B5CN4 [C2/m] by r2SCAN meta-GGA → density 2.20 g cm⁻³, energy relative to the most stable decomposition products 123 meV atom⁻¹, cohesive energy (E_coh) 6.77 eV atom⁻¹, total DOS at the Fermi energy 0.04 per eV per atom
ScAsSe [P4/nmm] by r2SCAN meta-GGA → density 5.62 g cm⁻³, energy relative to the most stable decomposition products 62 meV atom⁻¹, cohesive energy (E_coh) 4.52 eV atom⁻¹, total DOS at the Fermi energy 0.13 per eV per atom
Zr3Rh2IrIn3 [P-6] by DFT-LDA → density 10.44 g cm⁻³, energy relative to the most stable decomposition products 18 meV atom⁻¹, total DOS at the Fermi energy 0.67 per eV per atom
Co7Pt intermetallic [Fm-3m] by r2SCAN meta-GGA → density 10.90 g cm⁻³, energy relative to the most stable decomposition products 49 meV atom⁻¹, cohesive energy (E_coh) 4.85 eV atom⁻¹, total DOS at the Fermi energy 0.81 per eV per atom
Cu2Bi4Te [R-3m] by r2SCAN+rVV10 → density 8.73 g cm⁻³, energy relative to the most stable decomposition products 135 meV atom⁻¹, cohesive energy (E_coh) 2.93 eV atom⁻¹, total DOS at the Fermi energy 0.084 per eV per atom
Ga2Sc2Sr3BaO10 [Ama2] by r2SCAN meta-GGA → density 4.73 g cm⁻³, energy relative to the most stable decomposition products 25 meV atom⁻¹, cohesive energy (E_coh) 5.80 eV atom⁻¹
IrCaSi2P [I4mm] by DFT (PBEsol) → density 6.33 g cm⁻³, energy relative to the most stable decomposition products 67 meV atom⁻¹, total DOS at the Fermi energy 0.23 per eV per atom
MgGe4Se5 [R3m] by r2SCAN+rVV10 → density 5.41 g cm⁻³, energy relative to the most stable decomposition products 90 meV atom⁻¹, cohesive energy (E_coh) 3.55 eV atom⁻¹
yttrium zirconium nitride Y2ZrN3 [P-3m1] by r2SCAN meta-GGA → density 6.33 g cm⁻³, energy relative to the most stable decomposition products 6 meV atom⁻¹, cohesive energy (E_coh) 6.69 eV atom⁻¹, total DOS at the Fermi energy 0.18 per eV per atom
Pb2HgAuThRa [P3m1] by r2SCAN meta-GGA → density 10.92 g cm⁻³, energy relative to the most stable decomposition products 21 meV atom⁻¹, cohesive energy (E_coh) 3.38 eV atom⁻¹, total DOS at the Fermi energy 0.35 per eV per atom
SnSb2Te4 [R-3m] by r2SCAN+rVV10 → density 6.37 g cm⁻³, energy relative to the most stable decomposition products 1 meV atom⁻¹, cohesive energy (E_coh) 2.90 eV atom⁻¹ [experimental value: SnSb2Te4 (trigonal, R-3m): density 6.493 g/cm³ (calculated from lattice parameters)]
cesium bismuth vanadium oxide Cs2BiVO6 [Pnma] by r2SCAN meta-GGA → density 5.13 g cm⁻³, energy relative to the most stable decomposition products 8 meV atom⁻¹, cohesive energy (E_coh) 4.45 eV atom⁻¹
Ag4Co3IrO8 [R-3m] by r2SCAN+U → density 8.39 g cm⁻³, energy relative to the most stable decomposition products 61 meV atom⁻¹
Ag2ZnTiTe4 [I-42m] by r2SCAN meta-GGA → density 5.65 g cm⁻³, energy relative to the most stable decomposition products 98 meV atom⁻¹, cohesive energy (E_coh) 3.01 eV atom⁻¹
LiFeInWO6 [P1] by r2SCAN+U → density 6.85 g cm⁻³, energy relative to the most stable decomposition products 61 meV atom⁻¹
Au2SbAsTe2 [P1] by r2SCAN+rVV10 → density 8.89 g cm⁻³, energy relative to the most stable decomposition products 18 meV atom⁻¹, cohesive energy (E_coh) 3.15 eV atom⁻¹, total DOS at the Fermi energy 0.18 per eV per atom
LN-type zinc metastannate by r2SCAN meta-GGA → density 6.86 g cm⁻³, energy relative to the most stable decomposition products 32 meV atom⁻¹, cohesive energy (E_coh) 4.39 eV atom⁻¹
Ra2BaCoO6 [P-1] by r2SCAN+U → density 6.64 g cm⁻³, energy relative to the most stable decomposition products 50 meV atom⁻¹
BiNi2Au5O12 [Cm] by r2SCAN+U → density 7.19 g cm⁻³, energy relative to the most stable decomposition products 149 meV atom⁻¹
VLi6Se4Br3 [R3] by r2SCAN meta-GGA → density 3.15 g cm⁻³, energy relative to the most stable decomposition products 31 meV atom⁻¹, cohesive energy (E_coh) 3.38 eV atom⁻¹
ZnBe5As2Se3 [C2221] by r2SCAN+rVV10 → density 4.46 g cm⁻³, energy relative to the most stable decomposition products 33 meV atom⁻¹, cohesive energy (E_coh) 3.78 eV atom⁻¹
rubidium thallium zinc oxide Rb3TlZn6O8 [P21] by r2SCAN meta-GGA → density 5.81 g cm⁻³, energy relative to the most stable decomposition products 28 meV atom⁻¹
Ga2MgGeN4 [I-42m] by r2SCAN+rVV10 → density 5.28 g cm⁻³, energy relative to the most stable decomposition products 23 meV atom⁻¹, cohesive energy (E_coh) 4.60 eV atom⁻¹
Ta9Fe21Al10 intermetallic [P4/nmm] by r2SCAN meta-GGA → density 10.13 g cm⁻³, energy relative to the most stable decomposition products 14 meV atom⁻¹, cohesive energy (E_coh) 5.40 eV atom⁻¹, total DOS at the Fermi energy 0.09 per eV per atom